Computed values

hcp Sn (P63/mmc), (0001) surface, 16.0 Å film
functional: MS0
surface energy γ: 0.47 J/m2
experiment: Sn (I41/amd): mean surface energy = 0.68 J/m² (polycrystal)

HfW$_3$N$_2$ (P4mm, tetragonal), Bi dopant on a W site (site 3 of 3), x_Bi = 16.7%
functional: HSE12
DOS within ~0.4 eV of E$_F$: 0.252 states/eV per atom

InClBr$_2$ (P1, triclinic), isolated sheet, 1L
functional: HSE06+D3
cleavage energy E$_{cl}$: 0.12 J/m2

Mg3Pt3In2 (P63/mcm), neutral Mg-on-In antisite, 32-atom cell, from the pure elements
functional: PBEsol
ΔE$_f$: -0.54 eV

HfCu$_2$ (P6/mmm, hexagonal), (11-20) slab, 6.3 Å thin film
functional: r2SCAN+rVV10
theoretical energy gap: 0.00 eV

6H-BaFeO3 (P63/mmc), neutral Ba vacancy (site 2 of 2), 30-atom cell, from the pure elements
functional: PBEsol
ΔE$_f$: 8.00 eV

Si$_2$GeN$_4$ (P2$_1$/m, monoclinic), neutral N monovacancy (site 2 of 4), 28-atom cell, chemical potentials of the pure elements
functional: PBEsol
ΔE$_f$: 3.63 eV

RuIn$_2$ (P4/mmm, tetragonal)
functional: r2SCAN
DOS within ~0.4 eV of E$_F$: 0.445 states/eV per atom

MgRh$_2$, (10-10)-oriented film, approx. thickness 13 Å, Al instead of the outermost Mg
functional: r2SCAN
workfunction: 4.55 eV

Ge$_3$Se$_2$S (Amm2, orthorhombic)
functional: LDA
remark: doubtful: it includes the strain energy of another functional's geometry
mixing energy relative to GeS and GeSe in the Amm2 structure: 1.773 meV atom⁻¹

MgLa$_4$Zn (P4/mmm, tetragonal), neutral Mg-on-Zn antisite defect, supercell of 24 atoms
functional: r2SCAN+SOC
DOS within ~0.4 eV of E$_F$: 1.139 states/eV per atom

VPd, (001) film, about 12 Å thick, with Ni for the outermost Pd
functional: HSE06
theoretical energy gap: 0.00 eV

Co$_3$Ga, (100)-oriented film, around 7 Å in thickness
functional: PBEsol
DOS within ~0.2 eV of E$_F$: 1.461 states/eV per atom
spin polarization near E$_F$: -67.77 %
maximum spin magnetic moment on a single atom: 1.803 Bohr magnetons

CuMn$_5$S$_8$ (I-4m2, tetragonal)
functional: PBEsol+DMFT
largest long-lived d-shell local moment in the paramagnetic state: 3.748 Bohr magnetons
max. d-shell μ$_{inst}$: 3.894 Bohr magnetons

In$_3$Ga$_4$P$_7$ (R3m, rhombohedral)
functional: PET-OMAD-S+D3(BJ) (machine-learned potential)
E$_f$: -0.25 eV atom⁻¹

Pd$_4$Au$_4$Ag (I4/mmm, tetragonal), (100) slab, 4.2 Å thin film
functional: HSE06
workfunction: 5.09 eV

ZnVO$_3$ (Cmcm, orthorhombic), (010) slab, 20.3 Å thin film
functional: PBEsol
ionization potential (IP): 5.06 eV

Pd2InSb (P21/c), (001) surface, 9.2 Å film
functional: HSE06
theoretical energy gap: 0.00 eV

CdZn$_2$S$_2$Se (P6$_3$mc, hexagonal), (10-10) slab, 3.4 Å thin film
functional: HSEsol
theoretical lowest direct bandgap: 3.202 eV

AgCu4Zn5 (P4/mmm), (110) surface, 8.1 Å film
functional: LDA
remark: doubtful: it includes the strain energy of another functional's geometry
surface energy γ: 1.48 J/m2

Ti$_6$CSb$_2$ (P-62m, hexagonal), B dopant on a C site, 1 in every 6 substituted
functional: PBEsol
DOS within ~0.4 eV of E$_F$: 0.881 states/eV per atom

Sc3RhPd2Ga3 (P-62m), neutral Pd vacancy, 27-atom cell, from the pure elements
functional: r2SCAN
ΔE$_f$: 2.22 eV

Al$_3$GaAs$_3$Sb (Cm, monoclinic)
functional: r2SCAN
E$_f$: -0.47 eV atom⁻¹

Mg$_2$TaN$_3$ (C2/m, monoclinic), Mo dopant on a Ta site, 1 in every 6 substituted
functional: r2SCAN+D3(BJ)-ATM
remark: doubtful: differences from other cells or methods may come from unequal k-meshes, smearings or other settings
maximum spin magnetic moment on a single atom: 0.502 Bohr magnetons

BaCa$_2$Zn$_2$Ga$_2$ (R-3m, rhombohedral), (11-20) slab, 11.4 Å thin film
functional: r2SCAN
DOS within ~0.2 eV of E$_F$: 0.503 states/eV per atom

Ba$_2$GaSn$_6$ (Fm-3m, cubic)
functional: r2SCAN
DOS within ~0.4 eV of E$_F$: 0.464 states/eV per atom

Mg3Y3Ir2Au (P-62m)
functional: HSE06
remark: doubtful: it includes the strain energy of another functional's geometry
E$_f$: -0.72 eV atom⁻¹

V$_2$WMo$_2$ (R-3m, rhombohedral)
functional: r2SCAN+SOC
volume per atom: 14.7 A^3/atom

CuNiO$_2$, (100)-oriented film, thickness ≈ 7 Å, indices referred to the ordered cell, Li substituted for the outermost Cu
functional: PBEsol
workfunction: 4.73 eV

HfRuCoAl (F-43m, cubic), (110) slab, 4.3 Å thin film
functional: r2SCAN
theoretical energy gap: 0.00 eV

Mg$_2$Rh (Cmcm, orthorhombic), (001) slab, 13.4 Å thin film
functional: HISS
remark: doubtful: it includes the strain energy of another functional's geometry
surface energy γ: 0.83 J/m2

ZrVO4F (C2/m), Hf substituting for V, 1 in 4
functional: r2SCAN
cell spin magnetic moment: 1 Bohr magnetons
maximum spin magnetic moment on a single atom: 0.404 Bohr magnetons